NaLiNb2O6 [R3], neutral Li vacancy, 40-atom cell, from the pure elements by GGA-PBEsol => defect formation energy 4.97 eV
ZnGeCSe [I212121], neutral Se-on-C antisite, 32 atoms per supercell, pure elements as reference by GGA-PBE (remark: doubtful: it includes the strain energy of another functional's geometry) => defect formation energy 0.84 eV
epsilon-Fe2N-type W2C, neutral interstitial W, 27-atom simulation cell, C-rich chemical potentials by PET-MAD-S 1.6 (machine-learned potential) => defect formation energy 7.26 eV
In2AlNSb2 [P3m1], neutral Al vacancy, 24-atom cell, from the pure elements by GGA-PBEsol => defect formation energy 2.62 eV
Sn4As3 [R-3m], neutral As vacancy (site 1 of 2), 28-atom simulation cell, Sn-rich chemical potentials by optB88-vdW (remark: doubtful: it includes the strain energy of another functional's geometry) => defect formation energy 0.89 eV
SiO2 [P6322], neutral Li interstitial defect, 36-atom simulation cell, O-rich chemical potentials by SevenNet-0 (machine-learned potential) => defect formation energy -0.26 eV
anatase TiO2, neutral Ti vacancy, 30-atom simulation cell, O-rich chemical potentials by GGA-PBEsol => defect formation energy 6.38 eV
SnGeSi10 [Cm], neutral Si vacancy (site 2 of 10), 36 atoms per supercell, pure elements as reference by r²SCAN => defect formation energy 1.94 eV
GaSb [P3m1], neutral Ga vacancy, 36-atom simulation cell, Sb-rich chemical potentials by r²SCAN+D4 (remark: doubtful: it includes the strain energy of another functional's geometry) => defect formation energy 1.89 eV
InGa3TeSe3 [P3m1], neutral Te-on-In antisite, -0.75% biaxial epitaxial strain on (0001) (ordered-phase indexing), 32-atom simulation cell, elemental phases as reference by PET-OMat-S+D3(BJ) (machine-learned potential) => defect formation energy 2.12 eV
Cd2Hg2SeTe3 [R3m], neutral Te-on-Hg antisite (next to 3 Se and 1 Te), 32 atoms per supercell, pure elements as reference by r²SCAN+D3(BJ)-ATM => defect formation energy 1.68 eV
Ga2AlN3 [I-4m2], neutral Al vacancy, 30 atoms per supercell, pure elements as reference by GGA-PBE (remark: doubtful: it includes the strain energy of another functional's geometry) => defect formation energy 9.31 eV
In2GaAlP4 [P-42m], neutral Ga vacancy, 32 atoms per supercell, pure elements as reference by GGA-PBE => defect formation energy 4.46 eV
Ru11Rh [Amm2], neutral H interstitial defect, 36-atom simulation cell, Ru-rich chemical potentials by AM05 (remark: doubtful: it includes the strain energy of another functional's geometry) => defect formation energy 0.00 eV
Ga5AlN6 [P31m], neutral Ga vacancy (site 1 of 2), 36-atom cell, from the pure elements by MACE-MPA-0 (machine-learned potential) => defect formation energy 6.26 eV
Ta2O5 [Cmmm], neutral O vacancy (site 3 of 3), 28-atom simulation cell, O-rich chemical potentials by GGA-PBEsol => defect formation energy 6.54 eV
Ta2NbC3 [P-3m1], neutral Nb-on-Ta antisite, 24 atoms per supercell, pure elements as reference by GGA-PBE (remark: doubtful: it includes the strain energy of another functional's geometry) => defect formation energy 0.03 eV
ordered W0.5Mo0.5Se2 [P-6m2], neutral H interstitial defect, 24 atoms per supercell, pure elements as reference by rev-vdW-DF2 => defect formation energy 1.11 eV
Cu2InGaS4 [I-4], neutral Ga-on-In antisite, 32 atoms per supercell, pure elements as reference by GGA-PBE => defect formation energy -0.27 eV
HfZrTi2O8 [Pm], neutral Hf-on-Ti antisite (site 2 of 2), 24 atoms per supercell, pure elements as reference by MACE-MPA-0 (machine-learned potential) => defect formation energy -1.74 eV
ZrTi2GeO8 [Pm], neutral Ge-on-Ti antisite (site 2 of 2), 24 atoms per supercell, pure elements as reference by GGA-PBE => defect formation energy 4.89 eV
TaWS4 [P-6m2], neutral W vacancy, 24 atoms per supercell, pure elements as reference by SCAN (remark: doubtful: it includes the strain energy of another functional's geometry) => defect formation energy 6.12 eV
layered LiTiO2, neutral O vacancy, 28 atoms per supercell, pure elements as reference by r²SCAN => defect formation energy 6.07 eV
Al3As2Sb [Cm], neutral As vacancy, 30-atom cell, from the pure elements by LAK (remark: doubtful: it includes the strain energy of another functional's geometry) => defect formation energy 4.75 eV
K2SbNbO6 [Pmm2], neutral K-on-Sb antisite, 40-atom cell, from the pure elements by GGA-PBEsol => defect formation energy 7.68 eV
BiSb3SeTe5 [Cm], neutral Sb vacancy (site 2 of 3), 30 atoms per supercell, pure elements as reference by MACE-MPA-0+D3(BJ) (machine-learned potential) => defect formation energy 1.33 eV
ordered Si0.5Ge0.5C [P-4m2], neutral C vacancy (next to 4 Si), 32 atoms per supercell, pure elements as reference by PET-OMat-S (machine-learned potential) => defect formation energy 3.71 eV
Ge3C [P2/m], neutral C vacancy, 32-atom simulation cell, Ge-rich chemical potentials by r²SCAN => defect formation energy 0.38 eV
LaGaTe3 [P3m1], neutral Te interstitial, 35-atom cell, from the pure elements by optB88-vdW (remark: doubtful: it includes the strain energy of another functional's geometry) => defect formation energy 1.29 eV
ZrSiC2 [Pmc21], neutral C-on-Si antisite, 32 atoms per supercell, pure elements as reference by PET-OMat-S (machine-learned potential) => defect formation energy 2.85 eV
ordered Ta0.5Nb0.5P [Cm], neutral Nb vacancy (site 1 of 2), 24 atoms per supercell, pure elements as reference by PET-OMAD-S (machine-learned potential) => defect formation energy 3.75 eV
ordered TiSi0.75Ge0.25 [P2/m], neutral Si vacancy (site 2 of 3), 32 atoms per supercell, pure elements as reference by PET-OMat-S (machine-learned potential) => defect formation energy 2.05 eV